Computed values

monoclinic C5 Fe1 O5 [C2/c] (-1% biaxial strain in the (001) plane) was studied in HSE06+D3, where its calculated band-gap energy equals 4.90 eV.
tetragonal Au6 Ce1 Si2 [P4/mmm] was studied in r²SCAN, where its heat of formation equals -0.35 eV atom⁻¹.
Within DD-r2SCANH, Sc2In2AlN5 [R3m] is found to have a calculated band-gap energy of 2.14 eV.
monoclinic Ag2 Ni2 W1 [C2/m] was studied in GGA-PBEsol, where its DOS within ~0.2 eV of E_F equals 0.359 states/eV per atom.